First-principles data

1. low-density amorphous structure of InGaZnO4 at 5.24 grams per cubic centimetre, Zn atom (bonded to 4 O at 1.96 to 2.14 Å), non-defective cell, melt-quench realization 5: HSE06 on r2SCAN geometries (remark: such values missed their lab check; a learned potential made the glass) C_Q(⁶⁷Zn) 18.8 MHz